Calculated properties

We ran r2SCAN+rVV10 on CdBeTe2 in I-42d and found that its modulus of rigidity is 24 GPa and its modulus of elasticity is 63 GPa.

When LaZnGa in C2/m is calculated with phonons alone in r2SCAN, at 300 K, the electronic mean free path ℓ at T = 300 K from r²SCAN, with any spin–orbit coupling correction included is 7.4 nm and the resistivity due to phonon scattering at 300 K, calculated with the r2SCAN functional and any correction for spin-orbit interaction is 63.06 uOhm cm.

We ran r2SCAN on Mn1 Ni7 in Fm-3m and found that its bulk modulus K is 204 GPa.

We ran r2SCAN+rVV10 on Bi1 Lu1 Te3 in R3m and found that its average volume per atom is 33.6 A^3/atom.